| formula | symmetry | system | theory | density of electronic states g(E) within roughly 0.4 eV on either side of the Fermi level [states/eV per atom] | degree of spin polarisation around EF [%] | total spin magnetic moment of the cell [μ_B] | maximum local spin moment [μ_B] |
|---|---|---|---|---|---|---|---|
| monoclinic Ta-Fe-Ni-Rh compound Ta2Fe7NiRh2 | P2_1, no. 4 | middle impurity pair | r²SCAN | 0.792 | -43.93 | 35.54 | 2.690 |